CuGa2RhS5 [Cm]; r2SCAN+rVV10; calculated minimum direct band gap 1.09 eV